surface reaction NiCl₂* → NiCl* + Cl* on NiSi (111), Ni/Si-terminated, carrying 6.9 Cl per nm² beforehand, supercell area of 1.16 nm² by harmonic transition-state theory on rev-vdW-DF2 (remark: this method missed its lab check on clean surfaces' barriers; the layer rearranges into a higher form than its reference, and a lower one may exist; the saddle has no imaginary mode on a rigid slab) => log10 of the rate constant of the forward reaction in s⁻¹ at 200 °C 6.7, log10 of the rate constant of the forward reaction in s⁻¹ at 300 °C 7.7, log10 of the rate constant of the forward reaction in s⁻¹ at 400 °C 8.4, log10 kb (s⁻¹ per site, unit coverages) at 300 °C 2.9
bare CoSi2(111), ending in a Si-Co-Si trilayer, recoil ejection of Si from the surface, kick along the outward normal to the Si atom, which has 3 Si-Si and 3 Si-Co bonds to the surface and is outermost, 1.10 nm² cell at 0 K, one trajectory after a recoil of 6.962 eV by r²SCAN molecular dynamics => restoring force F acting on the recoiling Si atom at 7.9 fs 2.06 eV/Å, restoring force F acting on the recoiling Si atom at 16.46 fs 2.77 eV/Å, restoring force F acting on the recoiling Si atom at 24.56 fs 2.80 eV/Å, restoring force F acting on the recoiling Si atom at 36.2 fs 2.47 eV/Å, restoring force F acting on the recoiling Si atom at 50.89 fs 1.42 eV/Å, restoring force F acting on the recoiling Si atom at 66.29 fs 1.01 eV/Å
gaseous GeOF, name: fluorooxogermanium by binary-encounter-Bethe (BEB) theory on G0W0 levels//ωB97X-D3(BJ) (remark: not checked against measurements) => total EI cross section (100 eV) 5.76 Å², total EI cross section (200 eV) 4.89 Å², total EI cross section (500 eV) 3.04 Å², total EI cross section (1000 eV) 1.89 Å²
V_Si near the interface of Al₂O₃ on the 4H polytype of SiC, (0001) face, Al₂O₃ on carbon-face (0001̄) 4H-SiC, site in the SiC 4.0 Å away from interface 2, with 4 nearest-neighbour C by HSE06 (remark: one site in one model; the defect moves or rebonds away from this site; this method missed its lab check) => isotropic part of the C1̄3 hyperfine tensor on the atom with the most spin, charge state +1 122.7 MHz
corundum (Al₂O₃), V_O–Ga_Al pair, charge -1, spin 1/2, about C1 symmetry, nucleus: Al with 5 O at 1.79 to 2.09 Å, 2.51 Å from the atom with the most spin by PBEsol on HSE06 geometries (remark: the isotropic part lacks core polarization) => a_iso(²⁷Al) 277 MHz, b(²⁷Al) = (A∥ − A_iso)/2 13.0 MHz
the gas-phase ligand exchange Mo(CH2CHCH2)Cp(CO)2 + Al(CH3)2Cl → MoCpCl(CO)2 + Al(CH2CHCH2)(CH3)2 by ωB97X-D3(BJ) => molar entropy of the transition structure for elementary step 1 of 2 on the singlet PES relative to the separated reactants (298 K, 1 bar) -181.1 J/(mol K), ΔZPVE (TS minus isolated reactants, singlet PES, step 1 of 2) 0.2 kJ/mol
F on O's site in amorphous Ga-Zn oxide (Ga:Zn = 1:1), mean over sites by HSE06 + transition-state theory with r²SCAN prefactors (remark: a learned potential made the glass; not checked against measurements; a lower hop is often missed; one hop doesn't show how mobile it is) => log10 of the lowest-barrier hop rate per second, charge +1, F moving to another site, at 100 °C -7.9, log10 of the lowest-barrier hop rate per second, charge +1, F moving to another site, at 250 °C -1.9, log10 of the lowest-barrier hop rate per second, charge +1, F moving to another site, at 400 °C 1.5
o-HfO₂ (space group Pca2₁), Ta_Hf–La_Hf pair, charge -3, spin 1/2, about C1 symmetry, nucleus: O with 1 Ta at 2.05 Å, 2 Hf at 2.07 Å and 1 La at 2.57 Å, 2.05 Å from the atom with the most spin by DD-PBE0 on HSE06 geometries (remark: the electron may be partly the host's own) => a_iso(¹⁷O) 0.86 MHz, ¹⁷O dipolar hyperfine coupling T (A∥ = a_iso + 2T) -4.57 MHz, net spin within the atom's Voronoi cell 0.049 electrons
adsorbed rhenium cluster of 4 atoms on single-layer WS₂, adsorption only, no surface reaction by HSE06+D3(BJ)//r²SCAN+rVV10 (remark: the same calculation in r2SCAN+rVV10 missed its lab check; rests on an intact structure that is metastable against reacting with the surface) => relative energy of the upright or heaped isomer with respect to the flat-lying isomer -1.00 eV
InP, Si_In–O_P pair, charge +1, spin 1/2, about Cs symmetry, nucleus: P with 4 In at 2.54 to 2.57 Å, 2.54 Å from the atom with the most spin, mean of 2 alike by HSE06 (remark: this charge is never the stable one) => net spin within the atom's Voronoi cell 0.051 electrons, s-projected spin magnetization within the atom's PAW sphere 0.004 electrons, spin-up minus spin-down p occupation in the atom's PAW sphere 0.023 electrons, atomic d spin population ρd (PAW sphere) 0.001 electrons
Al₀.₂₅Ga₀.₇₅N/SiO₂ heterostructure formed on the polar surfaces of Al₀.₂₅Ga₀.₇₅N, Ga dangling bond (backed by three N) with Si in place of the Ga (charge +1; spin moment 1 μB; 0.8 Å into the Al0.25Ga0.75N from the interface at the metal face (0001) of Al0.25Ga0.75N; nearest its centre are Si at 0.0 Å, N at 1.8 Å and N at 1.8 Å) in a stack by PBEsol on HSE06 geometries (remark: atoms' shifts narrowly missed their lab check; one small model of the interface) => defect-induced N 1s XPS binding energy shift in the initial-state approximation, averaged over the 2 atoms forming the lower-valued of 2 sets located 1.8 Å from the center of the defect 1.01 eV, initial-state N 1s core-level shift (CLS) in binding energy due to the defect for a single atom at 1.8 Å from its centre (higher in value of 2 inequivalent sites there) 1.10 eV, defect-induced Ga 2p core-level binding energy shift (initial-state approximation, mean of 4 atoms at 3.1 Å from the defect centre) 0.62 eV, N 1s ΔBE due to the defect (initial state, single atom, r = 3.1 Å from the defect centre) 0.45 eV, Al 2p ΔBE due to the defect (initial state, single atom, r = 3.1 Å from the defect centre) 0.64 eV, initial-state ΔBE(Ga 2p) due to the defect (single atom, lower ΔBE of 2 site types 3.2 Å from defect center) 0.66 eV
the aqueous cleavage of the Si-H bond of Si(SiH3)F2-H (a cluster model of silicon) by acid hydrolysis with H3O⁺, 3 further explicit waters, etchant at 1 mol/L, associative path by r²SCAN-D4/SMD//B3LYP-D4 (remark: this method missed its lab check; probably too high, as the hydronium must stay beside the bond) => largest free energy barrier at 25 °C measured from the reactants or any preceding minimum 77.8 kJ/mol, decadic logarithm of the Eyring–Polanyi rate per bond in s⁻¹ at 25 °C with etchant at 1 mol dm⁻³ -0.8
CCHCHCHC adsorbed on (110)-oriented, Al/Co-terminated CoAl after predeposition of 13.2 Al atoms per nm², supercell area of 0.91 nm² by r²SCAN+rVV10//rev-vdW-DF2 (remark: the same calculation in rev-vdW-DF2 missed its lab check on clean surfaces; the slab's lower magnetic state isn't used) => E_form using CH₄ gas and H₂ gas as references 6.77 eV
Al₄Sb₃As (space group P4̄3m), Fe_Al, ordered alloy by r²SCAN+rVV10 => d_min(Fe–As), q = 0 2.45 Å, off-center distance of the Fe dopant, charge state 0 0.07 Å, d_min(Fe–As), q = -1 2.44 Å, off-center distance of the Fe dopant, charge state -1 0.10 Å
SiMe3(NHSiMe3) adsorbed on Ge(100)-(2×1), with one OH and one H on each dimer, and every OH on the same side of the row, coverage 0.78 per nm², intact by rev-vdW-DF2//r²SCAN+rVV10 (remark: not checked against measurements) => ΔE_ads (negative means binding) -0.86 eV
GaN, Nᵢ–Ge_Ga pair, charge +1, spin 1/2, about C1 symmetry, nucleus: N with 1 N at 1.33 Å, 1 Ge at 1.80 Å and 1 Ga at 1.91 Å, part of the defect, 1.33 Å from the atom with the most spin by PBEsol on HSE06 geometries => isotropic hyperfine parameter A_iso of ¹⁴N 6.63 MHz, nitrogen-14 anisotropic hyperfine parameter (A∥ − a)/2 16.0 MHz, quadrupolar coupling constant CQ for nitrogen-14 -3.82 MHz, net spin within the atom's Voronoi cell 0.308 electrons
Nb on Cu's site in amorphous Cu50Ta50, mean over sites by r2SCAN (remark: this method missed its lab check; a learned potential made the glass; only 1 site gave a value; sites were chosen for an easy hop of the host's atom) => Q − Q_self for the vacancy hop, with Cu as the self-diffusing atom (barrier difference less binding) -0.33 eV
CdF₂(111) surface, reaction Cd* + F* + H(Me2amd)(g) → Cd(Me2amd)* + HF(g) (Me2amd = N,N'-dimethylacetamidinate) at a top Cd atom (originally bonded to 7 F), 1.50 nm² supercell by ωB97M-V//r²SCAN+rVV10 (remark: not checked against measurements; a state may be metastable) => ΔE of ligand uptake 0.19 eV
MoBr₄(a) → MoBr₃(a) + Br(a) on the Mo(110) surface with a preadsorbed zinc density of 14.3 atoms/nm², supercell area of 1.12 nm² by harmonic transition-state theory on optB88-vdW//rev-vdW-DF2 (remark: the same calculation in rev-vdW-DF2 missed its lab check on clean surfaces' barriers; may be too fast, as any rise to the separated fragments isn't counted) => log10 of the rate constant of the forward reaction in s⁻¹ at 200 °C 7.8, log10 of the rate constant of the forward reaction in s⁻¹ at 300 °C 8.8, log10 of the rate constant of the forward reaction in s⁻¹ at 400 °C 9.4, log10 of the fraction of gas-phase collisions with the surface that lead to reaction at 300 °C 0.0
free-standing (101)-oriented anatase TiO₂ film (I41/amd, 6 cation layers thick), 2×1 cell, bare, doped with 2 N for O and 1 O vacancy per 39 Å² cell, dopants in the middle layers by one-shot HSE06 on r²SCAN+rVV10 orbitals and geometries (remark: not checked against measurements) => energy to dissolve nitrogen, consuming NH₃ and producing H₂O 2.408 eV per N
the reaction Hf(N(CH3)2)3* → Hf(N(CH3)2)2* + N(CH3)2* on Hf/N-terminated HfN(100) by harmonic transition-state theory on r²SCAN+rVV10//rev-vdW-DF2 (remark: the same calculation in rev-vdW-DF2 missed its lab check on barriers) => log10 of the rate constant of the forward reaction in s⁻¹ at 200 °C 1.7, log10 of the rate constant of the forward reaction in s⁻¹ at 300 °C 3.7, log10 of the rate constant of the forward reaction in s⁻¹ at 400 °C 5.2, log10 kb (s⁻¹ per site, unit coverages) at 300 °C 3.2
amorphous InGaO_x (In/Ga = 3/1), O atom (bonded to 2 In and 1 Ga; to 3 In and 1 Ga without the defect; 3.94 Å from the defect) at interstitial H (charge -1; as H on metal; nearest metals In at 1.7 Å, In at 2.1 Å, In at 2.9 Å, Ga at 3.0 Å and In at 3.6 Å) by LAK on r²SCAN geometries (remark: such values missed their lab check; a learned potential made the glass; usually not the lowest form at this charge; includes a lasting rearrangement of the glass) => ¹⁷O quadrupole coupling constant (C_Q) 5.34 MHz
amorphous GaZnO_x (Ga/Zn = 1/2), Zn atom (bonded to 4 O at 1.89 to 2.09 Å), no defects, quench #4 by r2SCAN (remark: such values missed their lab check; a learned potential made the glass) => ⁶⁷Zn quadrupolar coupling constant C_Q 25.0 MHz, EFG asymmetry parameter η 0.68
single adatom of In at a step of type A (square microfacet) on Zn(0001) by transition-state theory on RPBE with r²SCAN+rVV10's prefactor (remark: the same calculation in r2SCAN+rVV10 missed its lab check on barriers) => hop-over (roll-over) step-descent rate per path at 25 °C 6.6e+09 s⁻¹, hop-over (roll-over) step-descent rate per path at 100 °C 1.7e+10 s⁻¹
amorphous InGaO_x (In/Ga = 1/5), O atom (bonded to 3 Ga; 2.64 Å from the defect) at interstitial H (charge +1; as a hydroxyl; nearest metals Ga at 2.5 Å, Ga at 2.6 Å, In at 2.7 Å, Ga at 3.2 Å and Ga at 3.4 Å) by r2SCAN (remark: such values missed their lab check; a learned potential made the glass; includes a lasting rearrangement of the glass) => ¹⁷O quadrupole coupling constant (C_Q) 6.98 MHz, EFG asymmetry parameter η 0.16
OH/H-terminated Si(100)-(2×1) (one of each per dimer, all OH on the same side of the dimer row), surface Si atom (bonded to O and 2 Si, and to O of the adsorbate; 1.4 Å below the adsorbate-free surface's top heavy atom) beside reacted Co(CO)3(NO) (turned into C3HCoNO4 (with H from the slab, on Si)), adsorption density 0.85 nm⁻² by r²SCAN+rVV10 (remark: the surface is metastable, as it has a lower form; other products may be lower) => r(Si-O) 1.64 Å, minimum bond distance r_min(Si–Si) 2.33 Å, longest Si-Si bond distance 2.38 Å, Si–O bond length to the adsorbate 1.70 Å
uncoated wurtzite-phase ZnO (101̄0), ordered monolayer of the thiol C7H8S (R-SH → RS* + H*, R = benzyl, H* on a surface anion), packing density 2.98 molecules/nm², 1 per supercell by optB88-vdW on rev-vdW-DF2 geometries (remark: not checked against measurements) => ΔE_rxn per molecule (vs uncoated surface + gas, negative if favourable) -2.50 eV
C (space group Fd-3m), Ti on C's site, charge +1, spin 1/2, about C1 symmetry, nucleus: C with 4 C at 1.52 to 1.55 Å, 3.86 Å from the atom with the most spin, the lower in isotropic coupling's size of 2 such by HSE06 => smallest-magnitude principal component of the carbon-13 HFC tensor 10.8 MHz, ¹³C hyperfine tensor eigenvalue with the second-largest absolute value 10.9 MHz, largest-magnitude principal value of the ¹³C hyperfine tensor 23.4 MHz, core contribution to A_iso(¹³C) -4.15 MHz
amorphous In₂O₃, O atom (neighbours In at 2.09 Å (which has 6 O), In at 2.16 Å (5 O), In at 2.19 Å (5 O), In at 2.26 Å (6 O)), quenched sample no. 7, free of defects, convolved with a 1 eV broadening function, energies calibrated on the observed peak of ZnO by r²SCAN with half a core hole (remark: not checked against measurements; a learned potential made the glass) => O K-edge XAS peak cross-section (1st of 3 peaks) 1.26 Mb, cross section at the 2nd of 3 maxima in the O K-edge NEXAFS 0.87 Mb, σ_peak (O K-edge XAS, peak 3 of 3) 0.83 Mb
amorphous InGaZnO_x (In/Ga/Zn molar ratio 1/3/2), 16 O atoms (those within 4 Å of the defect) at an O vacancy with one H 2.2 Å away (charge -1; as H on metal; the missing O was bonded to 3 Ga; the metals nearest to the vacant site are Ga at 1.6 Å, Ga at 1.6 Å, Ga at 2.5 Å, Ga at 3.2 Å and Ga at 3.3 Å) by r2SCAN (remark: not checked against measurements; a learned potential made the glass; metals trap two of the electrons, and in HSE06 such forms are almost never as stable as charge +1; without the cell's charged background, about 0.2 eV higher per unit of positive charge) => average O 1s XPS binding-energy shift (initial-state approximation, referenced to the same atoms without the defect) -0.22 eV
Si0.5Ge0.5(100)-(2×1), with one Cl on each dimer atom, F atom (bonded to Si of the surface; F-surface Si 1.61 Å) of reacted F2 (split into 2 × F (on Si)), coverage 0.82 per nm² by r²SCAN+rVV10 (remark: one random arrangement of the alloy; other products may be lower) => height relative to the topmost heavy atom of the surface before adsorption -0.3 Å
In₃AlAs₄ (space group P4̄3m), Be_In, ordered compound, μi set to the pure elements by HSE06 (remark: not checked against measurements) => energy of defect formation with the Fermi level at the gap centre 0.65 eV, defect charge state q (EF at midgap) -1 e, charge-state -1 formation energy (EF at the VB maximum) 1.17 eV